Computed values

clean (0001) facet of Ru, tricarbonyl(trimethylenemethane)ruthenium adsorbed on a full inhibitor layer of 3-hexyne (bound by hexyne → C6H9* + ½ H2; 3.2 per nm²), 1.57 nm² supercell, gas pressure 10 Pa / transition-state theory on r²SCAN+rVV10 (remark: not checked against measurements; with estimated vibrations) / log10 of the equilibrium fractional coverage by the intact molecule, ignoring reactions (250 °C): -10.1
alpha-Al2O3, P_Al defect, charge -3, spin 1/2, about C1 symmetry, nucleus: Al with 6 O at 1.83 to 1.98 Å, 4.49 Å from the atom with the most spin / r²SCAN on HSE06 geometries (remark: this charge is never the stable one; the isotropic part lacks core polarization) / isotropic ²⁷Al hyperfine coupling a: 20.9 MHz / axial ²⁷Al hyperfine coupling b (A∥ = a + 2b): 1.25 MHz
free-standing HfO2 slab (parent phase: tetragonal P42/nmc, orientation: (101), cation layers: 5), both surfaces with 1 × (2 F in place of one O) per 45 Å² cell each, indexed to a 3.6 Å × 3.6 Å × 5.2 Å cell / r²SCAN+rVV10 (remark: not checked against measurements) / energy of the crystal that it was cut from relative to the bulk monoclinic (P21/c) phase: 127.8 meV per cation
added hydrogen atom in amorphous WSi2, one supercell, highest-energy transition state of the easiest percolating path, with W atoms at 1.81, 1.82 and 1.86 Å / r²SCAN (remark: a learned potential made the glass) / Bader charge of H: -0.46 e / rough partial volume of H: 4.3 Å³ / largest displacement of a host atom (one of Si): 0.38 Å
dehydrated a-SiO2 surface carrying free OH groups (1.4 per nm²) alongside strained, exposed Si atoms, O atom (in C3H5O2; bonded to C, and to Si of the surface) of reacted EtCOOH (split into C3H5O2 (on Si) and H (on O)), adsorbed at an areal density of 0.69/nm² / HSE06 ΔSCF on r²SCAN+rVV10 geometries (remark: its lab check passed, but had no case like this; one small patch, and a learned potential made the glass; the surface is metastable, as it has a lower form; other products may be lower) / core-level O 1s binding energy (from the vacuum level of the adsorbate-free surface, calibrated to one measured line): 539.09 eV / core-level O 1s binding-energy shift (relative to the substrate's own line): 0.93 eV
Ti(N(CH3)2)Cl adsorbed on N/Ti-terminated TiN(100) / rev-vdW-DF2 / net Bader charge on the adsorbate: -0.11 e / work function change on adsorption (one adsorbate per 1.07 nm²): 0.18 eV / highest harmonic wavenumber of the adsorbate: 3013 cm-1
RP-type layered perovskite Ba3Ti2O7, (001) film at +2% biaxial strain, space group Fmm2 / PBEsol (remark: not checked against measurements) / strain energy relative to the stress-free cell: 64.1 meV per formula unit / mean in-plane stress (positive if tensile): 2.8 GPa
Hf_Ti at the 180° (100) domain wall in tetragonal PbTiO3, a and b locked to those of SrTiO3, defect with q = 0 at (0.5, 0.5, 0.5) (non-polar parent cell, fractional), A_wall = 65 Å² per defect, flat-wall switching path / LDA on r²SCAN+rVV10 geometries (remark: not checked against measurements; may not be converged with the cell's length) / barrier for the wall to step through the defect (easier direction): 0.250 eV / barrier for the wall to step through the defect (harder direction): 0.251 eV / highest overall climb for the wall to pass the defect (easier direction): 0.443 eV / highest overall climb for the wall to pass the defect (harder direction): 0.444 eV / barrier for the same area of wall without the defect: 0.360 eV